First-principles data

Calculations on TaPO₅ (P4/nmm) (with the lattice vectors of TaSbO₅) with DFT-PBEsol (remark: without LO-TO splitting) yield a highest zone-center phonon frequency of 946 cm⁻¹. Calculations on Ni5Ge (Cmmm) with DFT-PBEsol (remark: without LO-TO splitting) yield a highest zone-center phonon frequency of 296 cm⁻¹. With DFT-PBEsol, we obtain for NaSrSb (F4̄3m) (with the lattice vectors of NaSrAs) (remark: without LO-TO splitting) a highest zone-center phonon frequency of 183 cm⁻¹. With r2SCAN+D3(BJ), we obtain for VIn3O4Cl4 (Fmm2) (remark: without LO-TO splitting) a highest zone-center phonon frequency of 653 cm⁻¹. With DFT-r2SCAN, we obtain for Ca₂Pd₂CoNiP₄ (C222) (remark: without LO-TO splitting) a highest zone-center phonon frequency of 384 cm⁻¹. Calculations on GeSiC (Imm2) with PET-OMat-S (machine-learned potential) (remark: without LO-TO splitting) yield a highest zone-center phonon frequency of 658 cm⁻¹. With DFT-r2SCAN, we obtain for Ga₆N₅As (P31m) (remark: without LO-TO splitting) a highest zone-center phonon frequency of 656 cm⁻¹. With DFT-r2SCAN, we obtain for Pt3Si2 (R-3m) (on the lattice of Co3Si2) (remark: without LO-TO splitting) a highest zone-center phonon frequency of 703 cm⁻¹. With DFT-PBEsol, we obtain for CoPt₂Ni (P4/mmm) (remark: without LO-TO splitting) a highest zone-center phonon frequency of 242 cm⁻¹. With DFT-r2SCAN, we obtain for SrAu₄P₂ (R3̄m) (remark: without LO-TO splitting) a highest zone-center phonon frequency of 239 cm⁻¹. With DFT-r2SCAN, we obtain for calcium thioaluminate (CaAl₂S₄) (Cccm) (remark: without LO-TO splitting) a highest zone-center phonon frequency of 525 cm⁻¹. Calculations on GaSbTeO₆ (P312) with DFT-HSE06 (remark: without LO-TO splitting) yield a highest zone-center phonon frequency of 700 cm⁻¹.